Relaxed structures from a DFT study of Ga on Hf's site near the interface of amorphous HfO2 on amorphous InGaZnO4

They can include metastable forms and reference structures, such as a clean host or a free molecule. Learned potentials proposed many of the starting structures, and made any amorphous part.

A periodic cell (Ga41Hf79In40O320Zn40, net moment 1 μB), relaxed in HSE06:
520
Lattice="11 11 0 -11 11 0 0 0 26.3517" pbc="T T T"
O 7.942 12.096 0.048
O 6.051 8.441 0.105
O -3.054 12.124 0.053
O -4.955 8.432 0.169
In -9.236 9.346 0.166
In 1.701 9.352 0.214
O 4.359 5.757 0.427
O 4.365 16.725 0.444
O 5.19 11.118 0.484
Ga 0.847 4.332 0.7
O -7.553 8.292 0.662
O 3.414 8.309 0.655
O -5.452 11.15 0.68
Ga 0.848 15.332 0.71
In -1.359 2.083 0.922
O -0.61 5.612 0.871
O -0.61 16.617 0.869
Zn -5.777 13.1 0.993
In -1.382 13.106 0.962
Zn 5.223 13.053 1.014
O 0.182 7.983 1.113
O 0.223 18.986 1.104
O -3.244 9.793 1.521
O 7.683 9.797 1.501
Zn -4.024 7.45 1.603
Zn 6.989 7.546 1.601
O -3.806 5.397 1.679
O -3.812 16.462 1.709
In -6.151 9.533 1.807
In 4.83 9.584 1.801
O -10.204 10.296 1.815
In -1.263 9.504 1.901
O 0.746 10.299 1.864
In -9.092 12.037 1.893
In 1.895 12.038 1.929
In -1.266 20.55 1.853
O 0.746 2.817 1.96
O 1.84 5.356 1.968
Zn 7.279 11.607 2.039
O 0.732 13.821 1.978
O 1.835 16.354 1.98
Zn -3.749 11.601 2.056
Ga -1.991 5.49 2.216
In 3.63 6.625 2.191
O -7.353 13.158 2.178
O 3.642 13.159 2.22
Ga -1.991 16.53 2.216
In 3.639 17.599 2.192
O -2.222 7.423 2.337
O -2.201 18.469 2.308
Ga 0.645 6.757 2.443
O -4.414 13.433 2.417
O 6.611 13.413 2.392
Ga 0.661 17.78 2.446
O -1.749 3.65 2.637
O -1.76 14.696 2.642
O 9.286 11.841 2.654
O -1.763 11.919 2.721
O -5.641 7.728 2.792
O 5.348 7.771 2.773
O 3.207 10.447 2.834
O -7.758 10.459 2.783
Zn 2.972 3.796 2.882
Zn 2.955 14.792 2.906
Zn -4.784 15.242 2.931
Zn 6.203 15.214 2.93
O 1.974 7.82 3.102
O 2.009 18.822 3.104
O -5.127 10.808 3.412
O 5.864 10.847 3.384
O 4.509 4.91 3.46
Ga -9.332 9.617 3.543
O 4.508 15.891 3.48
O -0.525 5.912 3.625
Ga 1.636 9.61 3.576
O -0.523 16.948 3.623
Zn -6.718 11.937 3.688
Zn 4.252 11.932 3.714
In 0.12 3.84 3.781
Zn 8.159 13.448 3.845
Zn -2.848 13.455 3.837
In 0.1 14.862 3.792
O -0.668 20.29 3.908
O -0.687 9.283 3.951
O -9.755 11.597 4.076
O 1.222 11.604 4.107
O -3.343 5.973 4.545
In -1.887 7.578 4.527
O -3.335 16.997 4.54
In -1.874 18.604 4.51
O 2.01 4.003 4.568
In -0.805 11.374 4.614
In 10.216 11.359 4.589
O 1.989 15.014 4.585
In 5.794 7.193 4.734
In -5.209 7.172 4.756
Ga 6.852 10.381 4.831
O 3.683 6.851 4.944
Ga -4.145 10.36 4.868
O -3.712 8.626 5.004
O 7.293 8.651 4.965
O 6.79 14.268 5.045
O 3.684 17.835 4.962
O -4.201 14.275 5.059
O -0.764 2.625 5.184
O 8.193 11.666 5.226
O -0.781 13.647 5.2
O -2.814 11.644 5.27
O -8.899 9.443 5.399
O 2.065 9.43 5.428
O -7.233 12.688 5.381
O 3.751 12.695 5.406
In 3.636 4.852 5.538
In 3.626 15.841 5.554
Ga -3.742 4.808 5.909
Ga -3.736 15.826 5.902
Ga -7.991 8.03 6.129
Ga 3.008 8.027 6.133
In -8.957 11.605 6.07
In 2.023 11.615 6.091
Zn -5.548 13.149 6.067
Zn 5.444 13.152 6.068
O -5.364 5.605 6.32
O -5.018 11.075 6.342
O 5.991 11.082 6.318
O -5.362 16.628 6.3
O -1.077 7.485 6.465
O -0.032 10.737 6.508
O -1.087 18.497 6.461
O -0.02 21.726 6.486
O -6.246 8.47 6.733
O 4.756 8.48 6.718
Zn 0.384 8.786 6.761
Zn 0.383 19.783 6.764
Ga -0.349 3.035 6.934
Ga -0.361 14.048 6.947
Ga -3.258 11.964 7.105
Ga 7.748 11.966 7.08
O 0.078 4.749 7.424
O -2.667 4.886 7.408
O 1.823 7.426 7.381
O 0.067 15.763 7.436
O -2.675 15.897 7.411
O 1.814 18.435 7.372
Ga -6.122 10.139 7.482
Ga 4.881 10.151 7.464
O 1.013 1.904 7.587
O 3.299 4.513 7.555
Ga -1.23 6.076 7.587
O 1.003 12.917 7.601
O 3.284 15.513 7.57
Ga -1.242 17.091 7.589
Zn -5.453 6.96 7.737
Zn 5.549 6.97 7.727
O -7.866 10.702 7.699
O 3.137 10.707 7.7
O -4.524 13.233 7.718
O 6.485 13.235 7.705
O -1.794 2.158 7.756
O -1.8 13.165 7.776
Zn 1.748 5.607 8.085
O -2.545 10.589 8.1
O 8.461 10.582 8.064
Zn 1.738 16.617 8.093
In -0.604 11.378 8.441
In 10.398 11.373 8.422
O -3.824 7.283 8.705
O 7.177 7.292 8.696
O 0.593 9.524 8.839
O 0.587 20.525 8.837
In -3.193 3.446 8.928
In -3.199 14.454 8.932
O 5.749 10.414 9.032
O -5.257 10.403 9.053
Zn 2.034 2.253 9.152
Zn 2.028 13.262 9.162
Ga 4.203 4.535 9.251
O 4.504 6.437 9.258
O -0.755 6.656 9.329
In -3.447 9.189 9.281
In 7.549 9.201 9.268
Ga -8.633 9.991 9.252
Ga 2.371 9.996 9.254
Ga 4.199 15.533 9.257
O 4.501 17.43 9.268
O -0.764 17.665 9.335
Zn -5.496 12.389 9.454
Zn 5.502 12.388 9.451
O -7.065 13.686 9.543
O 3.933 13.685 9.549
O -7.379 8.898 10.01
O 3.626 8.905 10.013
O -4.898 15.485 9.997
O 6.103 15.477 9.999
O 2.395 5.395 10.101
Ga -0.105 8.316 10.064
O 2.385 16.398 10.11
Ga -0.114 19.324 10.07
O -8.85 11.464 10.272
O 2.145 11.468 10.275
O -3.826 12.963 10.298
O 7.177 12.954 10.287
O -0.91 11.899 10.4
O 10.094 11.898 10.382
In 6.318 6.602 10.547
Ga 3.15 7.134 10.542
Ga 3.145 18.132 10.549
O -1.992 3.957 10.604
In -4.683 6.593 10.555
O -1.728 9 10.602
O -2.005 14.961 10.62
O -1.738 20.016 10.598
Ga -1.387 5.684 10.783
Ga -1.391 16.687 10.789
O 1.358 2.751 10.934
O 1.351 13.753 10.944
O 1.385 7.892 11.069
O -4.527 8.769 11.092
O 6.471 8.776 11.083
Ga -6.094 9.838 11.101
Ga 4.904 9.838 11.111
O 1.378 18.894 11.071
O -5.974 11.666 11.298
O 5.021 11.666 11.294
In -2.671 11.685 11.382
In 8.338 11.68 11.37
Zn -10.355 11.613 11.547
Ga 1.697 4.405 11.622
O -2.837 6.425 11.614
Zn 0.644 11.613 11.559
In -7.622 12.847 11.564
In 3.373 12.846 11.57
Ga 1.689 15.408 11.631
O -2.84 17.435 11.614
Zn -4.223 14.368 11.702
Zn 6.767 14.357 11.695
O -0.007 5.209 11.897
O -6.467 6.731 11.874
O 4.536 6.732 11.868
O -0.015 16.208 11.907
O 3.479 3.919 12.149
O 3.469 14.917 12.155
In -1.143 3.248 12.473
In -2.422 8.445 12.54
In -1.143 14.25 12.486
In -2.428 19.45 12.536
O 0.291 9.955 12.571
O 0.281 20.951 12.557
O -6.769 9.419 12.784
O 4.233 9.421 12.794
Ga 4.453 5.226 12.888
O -3.07 13.177 12.905
O 7.931 13.177 12.889
Ga 4.447 16.222 12.89
Ga 1.044 8.327 12.955
O -2.906 10.509 13.016
O 8.076 10.511 13.004
Ga 1.038 19.324 12.955
O 6.167 15.527 13.146
O -0.227 1.57 13.178
O -0.23 12.569 13.192
O -4.825 15.533 13.154
O -0.619 7.485 13.345
O -8.366 12.026 13.311
O 2.633 12.028 13.321
O 2.002 6.706 13.447
O 1.995 17.7 13.449
O -0.626 18.486 13.352
Zn -5.479 8.27 13.496
Zn 5.523 8.273 13.506
O 1.158 3.919 13.583
O 1.145 14.917 13.597
Zn -3.259 5.798 13.706
Zn -3.256 16.804 13.723
O -3.776 7.638 13.83
O 7.226 7.643 13.835
Zn 10.279 10.73 13.945
O -1.615 4.617 13.981
Zn -0.729 10.728 13.954
O -1.623 15.617 13.997
Hf 0.224 5.731 14.118
Zn -7.738 10.33 14.139
Zn 3.258 10.331 14.148
Hf 0.215 16.733 14.131
Hf 1.428 2.126 14.458
Hf 1.421 13.123 14.47
Hf -3.577 11.98 14.639
Hf 7.419 11.978 14.622
O 4.251 5.525 14.714
O 1.842 8.861 14.741
O 4.247 16.522 14.716
O 1.837 19.86 14.734
O -5.346 13.268 15.087
O 5.651 13.266 15.081
Hf 2.981 7.15 15.265
O -6.293 8.214 15.325
O 4.712 8.216 15.334
Hf 2.977 18.148 15.263
O -2.036 10.898 15.394
O 8.963 10.9 15.373
Hf -5.341 15.246 15.408
Hf 5.659 15.244 15.404
O -10.337 11.324 15.501
O 0.661 11.32 15.52
O -3.661 5.194 15.653
O -4.913 10.837 15.723
O 6.089 10.837 15.72
O -2.565 13.364 15.732
O 8.435 13.368 15.704
O -3.665 16.201 15.679
O 1.642 5.674 15.817
O -8.128 13.622 15.84
O 2.87 13.622 15.848
O 1.635 16.677 15.826
O 0.097 2.801 15.926
O -0.802 6.019 15.9
O 0.096 13.791 15.945
O -0.806 17.016 15.917
O -7.66 10.748 16.045
O 3.343 10.746 16.056
Hf -1.823 4.281 16.183
Hf -1.823 15.278 16.204
Hf -6.485 12.265 16.527
Hf 4.519 12.268 16.528
Hf -1 1.168 16.561
Hf -1 12.159 16.588
Hf -9.698 9.741 16.706
Hf 1.309 9.74 16.716
Hf -5.162 9.039 16.776
Hf 5.844 9.046 16.779
O 7.509 8.039 16.94
O -3.485 8.051 16.937
O 2.398 7.862 17.134
O -0.199 8.265 17.128
O 2.397 18.865 17.13
O -0.2 19.26 17.137
O -5.619 15.293 17.343
O 5.388 15.294 17.341
Hf 0.588 6.414 17.43
Hf 0.591 17.412 17.449
Hf 1.754 3.353 17.471
Hf 1.752 14.352 17.482
O -0.127 4.347 17.646
O -0.132 15.337 17.66
O -0.526 10.603 17.824
O 10.472 10.609 17.795
O -2.699 4.632 17.948
O -5.907 7.411 17.91
O 5.093 7.418 17.917
O -5.159 12.476 18.043
O 5.846 12.479 18.041
O -2.701 15.616 17.971
Hf -1.961 8.757 18.139
Hf -1.964 19.752 18.139
Hf -4.266 6.113 18.169
Hf -4.26 17.11 18.161
O -1.678 1.98 18.281
O -8.756 10.269 18.338
O -1.672 12.964 18.32
O -7.538 13.29 18.255
O 3.467 13.286 18.258
O 2.251 10.267 18.355
O 2.091 5.152 18.545
O -5.912 9.924 18.506
O 5.097 9.931 18.514
O 7.947 10.398 18.547
O 1.022 1.982 18.642
O -3.049 10.396 18.562
O 2.089 16.148 18.55
O 1.032 12.985 18.667
Hf -7.473 8.502 19.005
Hf 3.553 8.506 19.009
O -2.888 7.2 19.214
Hf -5.796 14.213 19.158
Hf 5.21 14.217 19.157
O -2.879 18.181 19.211
Hf -1.189 3.773 19.287
O -0.417 6.158 19.313
Hf -1.185 14.757 19.311
O -0.432 17.125 19.327
Hf 9.673 11.409 19.626
O -5.168 5.289 19.708
O 1.671 7.781 19.683
Hf -4.711 11.25 19.742
Hf 6.312 11.259 19.741
Hf -1.345 11.391 19.664
Hf -8.458 11.843 19.68
Hf 2.557 11.85 19.681
O -5.172 16.297 19.705
O 1.642 18.764 19.669
O -1.018 8.984 19.974
O -1.027 20.004 19.957
O -4.189 13.491 20.193
O 6.833 13.515 20.173
Hf 1.367 5.772 20.357
O -6.465 12.266 20.362
O 4.555 12.278 20.366
Hf 1.363 16.767 20.373
O -2.373 4.782 20.523
O -6.771 7.579 20.639
O -8.03 9.914 20.598
O 2.994 9.928 20.613
O -10.481 11.177 20.6
O 0.518 11.171 20.618
O -2.38 15.737 20.562
O -1.294 2.195 20.721
O 0.398 4.052 20.712
O 4.258 7.601 20.656
O 0.41 15.027 20.719
O -1.313 13.18 20.776
O -6.831 14.826 20.798
O 4.161 14.826 20.796
Hf -1.755 6.691 20.912
O -2.927 11.159 20.923
O 8.108 11.174 20.909
Hf -1.758 17.647 20.92
Hf 0.821 9.124 21.009
Hf 0.788 20.125 21.018
O -5.049 9.918 21.428
O 5.994 9.921 21.429
O -8.744 13.017 21.365
O 2.271 12.988 21.392
Hf 4.672 5.716 21.589
Hf 4.651 16.724 21.597
Hf -3.479 3.567 21.736
O 0.153 7.056 21.737
O 0.145 18.023 21.738
Hf -3.492 14.512 21.769
Hf 0.369 2.249 21.855
O -3.101 7.825 21.883
Hf 0.378 13.227 21.871
O -3.082 18.823 21.863
O 2.534 5.933 21.97
O 2.525 16.919 21.987
Hf 4.193 9.234 22.246
O -4.505 5.219 22.29
Hf -6.844 9.215 22.253
Hf -6.891 13.32 22.332
Hf 4.121 13.339 22.326
O -4.494 16.194 22.296
Hf -3.164 9.774 22.396
Hf 7.912 9.776 22.373
O 2.075 8.698 22.594
O -1.031 9.6 22.598
O 2.058 19.681 22.581
O -0.926 20.557 22.565
O -2.064 5.63 22.842
O -6.998 11.228 22.808
O 4.065 11.234 22.842
O -4.861 13.366 22.928
O 6.167 13.444 22.889
O -2.06 16.634 22.869
O -5.952 7.373 23.059
O 5.087 7.406 23.079
O -2.253 2.875 23.199
O 4.152 4.301 23.205
O 4.135 15.287 23.222
O -2.329 13.876 23.296
O 0.583 0.834 23.43
Hf 1.533 6.97 23.424
Hf 1.524 17.963 23.444
O 0.415 3.408 23.51
O 0.539 11.818 23.459
O 0.378 14.384 23.522
Hf -3.777 6.73 23.562
Hf -3.76 17.74 23.561
O 8.521 11.126 24.004
O -3.891 8.784 24.124
O 7.25 8.79 24.1
O -2.704 11.097 24.066
Hf -1.315 4.424 24.308
O -7.77 13.141 24.266
O 3.218 13.094 24.281
Hf -1.325 15.419 24.34
Hf -0.7 10.43 24.381
Hf 10.409 10.421 24.356
O -7.043 9.279 24.469
O 3.96 9.289 24.497
Hf 7.35 12.999 24.546
O 0.092 6.037 24.569
O 6.129 11.339 24.597
O 0.088 17.02 24.586
O 2.95 6.361 24.685
Ga -7.12 11.208 24.658
Hf -3.761 13.091 24.682
O 2.951 17.376 24.71
O -5.129 5.889 24.895
O 5.872 5.889 24.882
O 0.584 8.679 24.876
Hf 4.129 11.258 24.871
O 0.616 19.63 24.864
Hf 1.226 2.08 24.96
O -5.216 11.411 24.976
Hf 1.178 13.05 24.996
Hf 3.97 4.387 25.158
O -2.511 6.405 25.23
Hf 3.967 15.4 25.188
Hf -6.424 7.491 25.289
Hf 4.569 7.455 25.315
O -2.519 17.423 25.254
O -2.832 3.677 25.477
O -2.838 14.713 25.554
Hf -0.847 7.289 25.831
O -1.739 9.229 25.837
Hf -3.738 10.034 25.828
Hf 7.295 10.04 25.773
O 5.511 14.112 25.765
O -5.442 14.169 25.771
Hf -0.834 18.29 25.848
O -0.104 0.776 25.933
O -0.3 3.324 25.913
O -0.204 11.775 25.934
O -0.307 14.319 25.934
O -1.678 20.272 25.879
O 2.231 3.713 25.988
O -8.499 11.325 26.004
O 2.218 14.702 25.982
O 2.382 11.393 26.131
Zn -4.218 4.804 26.239
Zn -4.197 15.909 26.268
